Compound & Space group & Case & Theory & Formation energy per atom [eV atom⁻¹] & measured \\
\hline
monoclinic La$_{23}$GdO$_{31}$Cl$_8$F & #8 & - & r²SCAN & -3.57 & - \\
cubic PtCd$_4$ intermetallic & #229 & ISPIN = 1 & r²SCAN & -0.26 & - \\
Mg12W11SeO48 & C2 & - & r²SCANh & -2.53 & - \\
rhombohedral Lu$_3$HfCo$_7$Ga intermetallic & #160 & - & r²SCAN & -0.27 & - \\
orthorhombic KVO$_3$ (potassium vanadium oxide) & #57 & - & r²SCAN & -2.54 & formation enthalpy = -1170 kJ/mol (orthorhombic) \\
orthorhombic CsCuUTeSe$_2$ & #63 & - & r²SCAN+rVV10 & -1.20 & - \\
Li3Ni2ZnAs3 & Amm2 & - & r²SCAN+rVV10 & -0.49 & - \\
monoclinic IrSiPo & #14 & - & r²SCANh & -0.46 & - \\
rhombohedral Ca$_3$Zn$_3$Al$_9$Te$_{20}$ (calcium zinc aluminum telluride) & #146 & - & r²SCAN & -0.77 & - \\
orthorhombic TiSn$_2$O$_4$ (titanium tin oxide) & #55 & - & r²SCAN+rVV10 & -2.27 & - \\
orthorhombic Nb$_2$MnFeSi$_2$ (niobium manganese iron silicide) & #26 & - & r²SCAN & -0.59 & - \\
hexagonal WSi$_2$N$_4$ & #194 & - & r²SCAN+rVV10 & -1.15 & - \\
monoclinic WSi$_2$ (tungsten silicide) & #12 & - & GGA-PBEsol & -0.41 & WSi2 (MoSi2-type, C11b, I4/mmm): formation enthalpy = -92 kJ/mol (298 K) \\
LiTaS2 & R3m & - & HSE06+D3 & -1.53 & - \\
monoclinic PbCdTeO$_6$ & #5 & - & r²SCAN & -1.13 & - \\
tetragonal Hf$_{10}$CoSb$_5$ (hafnium cobalt antimonide) & #97 & - & r²SCAN & -0.54 & - \\
AgI & P-3m1 & - & HSE06+D3 & -0.27 & AgI (phase not stated): formation enthalpy = -61.84 kJ/mol (298 K) \\
monoclinic Cs$_2$PbC$_{14}$Bi$_6$ & #6 & - & r²SCAN+rVV10 & -0.06 & - \\
trigonal Bi$_3$Mg$_2$Br$_4$ (bismuth magnesium bromide) & #143 & ISPIN = 1 & r²SCAN+rVV10 & -1.10 & - \\
hexagonal Al$_2$Mo$_3$N$_6$ (aluminum molybdenum nitride) & #193 & - & r²SCAN & -0.97 & - \\
orthorhombic Th$_2$Ni$_2$In intermetallic & #65 & - & r²SCAN & -0.52 & - \\
KLiDy2Mo4O16 & C2/c & - & r²SCAN+rVV10 & -2.68 & - \\
monoclinic BaSrSiO$_4$ & #14 & - & r²SCAN & -3.29 & - \\
tetragonal BaCN$_2$ & - & - & r²SCAN & -0.94 & BaCN2 (phase not stated): formation enthalpy = -63.8 kcal/mol (298 K) \\
FeAsP & P212121 & - & r²SCAN & -0.26 & - \\
Ta5W17GeAs & I4mm & - & r²SCAN & -0.07 & - \\
cubic CsPbCl$_3$ & #221 & - & r²SCAN & -1.77 & - \\
cubic NbMn intermetallic & #221 & - & r²SCAN & 0.02 & - \\
trigonal AgCr$_2$As$_2$S$_4$ & #164 & - & r²SCAN & -0.58 & - \\
hexagonal Hf$_5$Ti$_2$Sn$_2$N$_6$ (hafnium titanium tin nitride) & #187 & - & r²SCAN & -1.54 & - \\
trigonal Hf$_2$Zr$_2$Pb$_2$C$_3$ (hafnium zirconium lead carbide) & #164 & - & r²SCAN & -0.78 & - \\
hexagonal KB$_3$C$_3$N$_2$ & #187 & - & r²SCAN & -0.62 & - \\